Calculated properties

Formula & Space group & System & Theory & Remark & CBM depth below vacuum [eV] \\
\hline
BaMgS2(010) & #59 & d_slab = 12.5 Å & r2SCAN+D4+SOC & - & 2.35 \\
Na2SrCoO4(100) & #82 & d_slab = 8.5 Å & DFT (r2SCAN) & - & 5.00 \\
BeCdHgS3(11-20) & #156 & d_slab = 7.8 Å & DFT (r2SCAN) & - & 4.14 \\
CoTeMoO6 & - & neutral molybdenum vacancy (V_Mo) in a sheet, 36-atom simulation cell & HISS & not the ground state; doubtful & 4.55 \\
mercuric iodide & - & cadmium replacing mercury (Cd_Hg) in a sheet, 1 out of 8 & hybrid DFT (HSE06) & - & 4.13 \\
CaMnF6(100) & #12 & d_slab = 3.9 Å & DFT (PBEsol) & - & 5.71 \\
BeTlCl3(110) & #12 & d_slab = 20.4 Å & r2SCAN+rVV10 & - & 2.65 \\
hexagonal lanthanum bromide(0001) & #176 & d_slab = 15.6 Å & DFT (r2SCAN) & - & 3.49 \\